| Crystal | Case | Theory | Remark | (+4/+2) charge transition level above the VBM of amorphous In2O3 [eV] |
|---|---|---|---|---|
| Sn on In's site with added H near the interface of amorphous HfO2 on amorphous In2O3 | 3.0 Å into the amorphous In2O3 from interface 1 | HSE | one site in one model; the glass itself may hold the carrier; includes a wider rearrangement of the stack; this method missed its lab check | 1.14 |